Simulation summary

When the reaction RuO4 → RuO3* + O* at a full inhibitor layer of butyltrihydroxysilane (bound by Si(nBu)(OH)3 → SiC4H11O3* + ½ H2; 5.1 per nm²), less one molecule per cell, on bare (0001) face of ruthenium (1.57 nm² supercell) is calculated with rev-vdW-DF2//r2SCAN+rVV10 (remark: not checked against measurements; the reference layer relaxed to a lower form), the reaction energy from the separated reactants to the adsorbed products is -3.35 eV.

We ran rev-vdW-DF2//r2SCAN+rVV10 on the reaction Ru(acac)3 → Ru(acac)2* + acac* (Ru(acac)3 = tris(acetylacetonato)ruthenium) on amorphous HfO2 with 6.7×10¹⁴ OH/cm² (2.39 nm² supercell) (remark: not checked against measurements; one patch of a glass that a learned potential made) and found that its reaction energy from the separated reactants to the adsorbed products is -0.42 eV.

When the reaction MoO2(acac)2 → C10H13MoO6* + H* (by C-H scission; MoO2(acac)2 = bis(acetylacetonato)dioxomolybdenum) at a full inhibitor layer of acetic acid (bound by AcOH → C2H3O2* + ½ H2; 7.4 per nm²), less one molecule per cell, on bare W(110) (1.48 nm² cell) is calculated with r2SCAN+rVV10 (remark: not checked against measurements; a product has no bond to the surface, and might desorb), the reaction energy from the separated reactants to the adsorbed products is -0.41 eV.

We ran ωB97M-V//r2SCAN+rVV10 on the reaction O-H* + Hf(MeCp)2Me(OMe) → O-Hf(MeCp)2(OMe)* + CH4 (Hf(MeCp)2Me(OMe) = methoxo(methyl)bis(methylcyclopentadienyl)hafnium) on α-cristobalite SiO2(101) with 4.9 single silanols per nm² (1.63 nm² cell) (remark: not checked against measurements) and found that its reaction energy from the separated reactants to the separated products is -2.48 eV.

When the reaction Ru(cymene)(chd) → Ru(cymene)* + chd (with further changes of bonds; Ru(cymene)(chd) = (1,3-cyclohexadiene)(p-cymene)ruthenium) on TiN(111), with a full layer of O in the places of the next N, and H on one O in three (0.93 nm² cell) is calculated with optB88-vdW//r2SCAN+rVV10 (remark: not checked against measurements), the ΔE_rxn (separated reactants → separated products, surface annealed) is 0.30 eV.

When the reaction C4H7O2* + H2O → nPrCOOH + OH* at a full inhibitor layer of butanoic acid (bound by nPrCOOH → C4H7O2* + ½ H2; 6.1 per nm²) on bare (111) face of copper (1.48 nm² supercell) is calculated with optB88-vdW//r2SCAN+rVV10 (remark: r2SCAN+rVV10 missed its lab check on layers' densities and losses), the reaction energy from the separated reactants to the adsorbed products is -0.06 eV, the reaction energy from the separated reactants to the separated products is 0.97 eV, the ΔE_rxn (separated reactants → separated products, surface annealed) is 0.45 eV and the reaction energy for desorption of the gaseous product is 1.03 eV.